Computed values

a-SiO$_2$ terminated by OH at an areal density of 4.1 nm⁻², band of the Si-O stretch of OH bonded to Hf and Si (mixed with the bend of OH bonded to Si; one mode per cell) at the reacting site after the step O-H* + HfCl4 → O-HfCl3* + HCl, cell area 1.5 nm²
functional: rev-vdW-DF2
remark: such values missed their lab check in r2SCAN+rVV10; one small patch, and a learned potential made the glass; the product may have lower forms
harmonic wavenumber: 821 cm-1

beta-silicon nitride, nitrogen-on-silicon antisite defect, charge +1, Cs symmetry, local vibrational mode: the only one, mostly of atoms other than the defect's N, in a phonon gap
functional: PBEsol at r2SCAN's lattice
remark: its lab check passed, but had no case like this
harmonic wavenumber: 820 cm-1

otherwise H-terminated Si(001)-2×1, band of the symmetric Si-H stretch of SiH3 bonded to Ge (mixed with the antisymmetric Si-H stretch of SiH3 bonded to Si; 2 modes per cell) at the reacting site after the step Si2H6(g) → SiH3* + SiH3* (at neighbouring atoms of two dimers in one row (bare Si and bare Ge)), cell area 2.4 nm²
functional: PBEsol
remark: the product may have lower forms
harmonic wavenumber (intensity-weighted mean): 2135 cm-1

4H-silicon carbide, aluminum-carbon pair (Al$_{\mathrm{Si}}$–C$_{\mathrm{Si}}$), 4H polytype, charge -1, C1 symmetry, local vibrational mode: the highest of 3, mostly of atoms other than the defect's C, in a phonon gap
functional: HSE06 at r2SCAN's lattice
remark: its lab check passed, but had no case like this
harmonic wavenumber: 726 cm-1

baddeleyite-type hafnium oxide, tin-nitrogen pair (Sn$_{\mathrm{Hf}}$–N$_{\mathrm{i}}$), charge +2, C1 symmetry, local vibrational mode: the highest of 2
functional: RPBE at r2SCAN's lattice
remark: its lab check passed, but had no case like this
harmonic wavenumber: 1079 cm-1

molybdenite (molybdenum disulfide) (P6$_3$/mmc, hexagonal), oxygen-hydrogen pair (O$_{\mathrm{S}}$–H$_{\mathrm{i}}$), 2H polytype, at the measured lattice, charge +1, C3v symmetry, local vibrational mode: the highest of 3, mainly a stretch of O-H
functional: PBEsol
harmonic wavenumber: 3460 cm-1

anatase (titanium dioxide), fluorine-hydrogen pair (F$_{\mathrm{O}}$–H$_{\mathrm{i}}$), charge +2, C1 but nearly Cs symmetry, local vibrational mode: the 2nd highest of 2, a bend or wag of H across its bond to O
functional: RPBE at r2SCAN's lattice
remark: the defect's name may not fit its relaxed structure
harmonic wavenumber: 917 cm-1

hydroxylated α-Al$_2$O$_3$(0001) with a bridging OH density of 15.3 nm⁻², band of the antisymmetric N-C stretch of CH3 bonded to N (mixed with the bend of OH bonded to two Al; rock of CH3 bonded to N; one mode per cell) at the reacting site after the step O-H* + SiMe2(NMe2)2 → O-SiMe2(NMe2)* + HNMe2, cell area 1.4 nm²
functional: PBEsol
remark: such values missed their lab check in r2SCAN+rVV10; the product may have lower forms
harmonic wavenumber: 1198 cm-1

diamond-cubic germanium (Fd$\bar{3}$m, cubic), phosphorus-fluorine pair (P$_{\mathrm{Ge}}$–F$_{\mathrm{i}}$), at the measured lattice, charge 0, C3v symmetry, local vibrational mode: the 2nd highest of 2, shared by the defect's F and P
functional: r2SCAN
remark: the cell may be too small
harmonic wavenumber: 313 cm-1
harmonic wavenumber (64-site cell, one k-point): 310 cm-1

monoclinic zirconia, silicon-oxygen pair (Si$_{\mathrm{Zr}}$–O$_{\mathrm{i}}$), charge 0, at a 3-fold site of O, C1 symmetry, local vibrational mode: the 2nd highest of 2, mainly a stretch of O-Si
functional: PBEsol at r2SCAN's lattice
remark: its lab check passed, but had no case like this; the structure may be metastable in r2SCAN
harmonic wavenumber: 864 cm-1

gaseous Mg(NH2)⁻, singlet, anion of: amidomagnesium
functional: ωB97X-D3(BJ)
harmonic wavenumber (mode 1 of 6 in ascending order): 219 cm-1
harmonic wavenumber (mode 2 of 6 in ascending order): 360 cm-1
harmonic wavenumber (mode 3 of 6 in ascending order): 539 cm-1
harmonic wavenumber (mode 4 of 6 in ascending order): 1537 cm-1
harmonic wavenumber (mode 5 of 6 in ascending order): 3499 cm-1
harmonic wavenumber (mode 6 of 6 in ascending order): 3590 cm-1